Calculated properties

| Formula | Symmetry | Functional | Remark | ΔH_mix relative to LaIr2 (Fd-3m) and LaCo2 (Fd-3m) [meV atom⁻¹] |
|---|---|---|---|---|
| La2Co3Ir | R-3m | rMS-RPBEl | doubtful: it includes the strain energy of another functional's geometry | 19.42 |